SrBa3N2F2 (#8) by r2SCAN -> RMS atomic displacement (N, a axis, 298 K) 0.128 Å, N rms displacement from equilibrium along b, ⟨u_b²⟩^(1/2), at 298 K 0.111 Å, root mean square atomic displacement (N, ∥ c, 298 K) 0.115 Å, RMS atomic displacement (F, a axis, 298 K) 0.133 Å, F rms displacement from equilibrium along b, ⟨u_b²⟩^(1/2), at 298 K 0.155 Å, root mean square atomic displacement (F, ∥ c, 298 K) 0.150 Å
CdAg2GeTe3Se (#8) by r2SCAN+rVV10 -> RMS atomic displacement (Ag, a axis, 298 K) 0.204 Å, Ag rms displacement from equilibrium along b, ⟨u_b²⟩^(1/2), at 298 K 0.206 Å, root mean square atomic displacement (Ag, ∥ c, 298 K) 0.213 Å, RMS atomic displacement (Cd, a axis, 298 K) 0.159 Å, Cd rms displacement from equilibrium along b, ⟨u_b²⟩^(1/2), at 298 K 0.156 Å, root mean square atomic displacement (Cd, ∥ c, 298 K) 0.175 Å
double perovskite IrNd2LiO6 by r2SCAN -> RMS atomic displacement (Li, a axis, 298 K) 0.124 Å, Li rms displacement from equilibrium along b, ⟨u_b²⟩^(1/2), at 298 K 0.127 Å, root mean square atomic displacement (Li, ∥ c, 298 K) 0.107 Å, RMS atomic displacement (Nd, a axis, 298 K) 0.081 Å, Nd rms displacement from equilibrium along b, ⟨u_b²⟩^(1/2), at 298 K 0.073 Å, root mean square atomic displacement (Nd, ∥ c, 298 K) 0.075 Å
AgZnPS4 (I-4) by r2SCAN -> root mean square atomic displacement (Ag, ∥ c, 298 K) 0.153 Å, u_rms of Ag perpendicular to c at 298 K 0.156 Å, root mean square atomic displacement (Zn, ∥ c, 298 K) 0.123 Å, u_rms of Zn perpendicular to c at 298 K 0.116 Å, root mean square atomic displacement (P, ∥ c, 298 K) 0.094 Å, u_rms of P perpendicular to c at 298 K 0.096 Å
silver(II) hexafluoroantimonate (#2) by r2SCAN+rVV10 -> RMS atomic displacement (Ag, a axis, 298 K) 0.124 Å, Ag rms displacement from equilibrium along b, ⟨u_b²⟩^(1/2), at 298 K 0.114 Å, root mean square atomic displacement (Ag, ∥ c, 298 K) 0.129 Å, RMS atomic displacement (Sb, a axis, 298 K) 0.124 Å, Sb rms displacement from equilibrium along b, ⟨u_b²⟩^(1/2), at 298 K 0.114 Å, root mean square atomic displacement (Sb, ∥ c, 298 K) 0.111 Å
dilithium tartrate (#20) by r2SCAN+rVV10 -> RMS atomic displacement (Li, a axis, 298 K) 0.134 Å, Li rms displacement from equilibrium along b, ⟨u_b²⟩^(1/2), at 298 K 0.130 Å, root mean square atomic displacement (Li, ∥ c, 298 K) 0.143 Å, RMS atomic displacement (H, a axis, 298 K) 0.155 Å, H rms displacement from equilibrium along b, ⟨u_b²⟩^(1/2), at 298 K 0.175 Å, root mean square atomic displacement (H, ∥ c, 298 K) 0.181 Å
indium gallium antimonide (InGa2Sb3) (#9) by r2SCAN+rVV10 -> RMS atomic displacement (In, a axis, 298 K) 0.116 Å, In rms displacement from equilibrium along b, ⟨u_b²⟩^(1/2), at 298 K 0.116 Å, root mean square atomic displacement (In, ∥ c, 298 K) 0.118 Å, RMS atomic displacement (Ga, a axis, 298 K) 0.111 Å, Ga rms displacement from equilibrium along b, ⟨u_b²⟩^(1/2), at 298 K 0.110 Å, root mean square atomic displacement (Ga, ∥ c, 298 K) 0.110 Å
HgTl2GeTe4 (#121) by r2SCAN+rVV10 -> root mean square atomic displacement (Tl, ∥ c, 298 K) 0.185 Å, u_rms of Tl perpendicular to c at 298 K 0.213 Å, root mean square atomic displacement (Hg, ∥ c, 298 K) 0.116 Å, u_rms of Hg perpendicular to c at 298 K 0.213 Å, root mean square atomic displacement (Ge, ∥ c, 298 K) 0.109 Å, u_rms of Ge perpendicular to c at 298 K 0.133 Å